DFT results

Q: What does r2SCAN+D3(BJ) give for a neutral Ta vacancy (site 2 of 3) in TiTa5C3 [R3] (36-atom cell)?
A: The density of states within about 0.4 eV of the Fermi level is 0.469 states/eV per atom.

Task: estimate the r2SCAN result for tetragonal RhPt₃ (100) [I4/mmm, #139] (9.7 Å film).
Answer: mean distance to the nearest neighbour 2.717 Å, distance between the film's outermost nuclei 7.746 Å and shortest distance between two atoms 2.694 Å

Task: estimate the PBEsol+DMFT result for cubic Co₅Se₈ (001) [F4̄3m, #216] (4.8 Å film).
Answer: calculated band gap 0.0 eV

Task: estimate the r2SCAN+SOC result for a neutral arsenic-on-tellurium antisite defect in tetragonal La₂AsTe [P4/mmm, #123] (32-atom cell).
Answer: density of states within about 0.4 eV of the Fermi level 0.407 states/eV per atom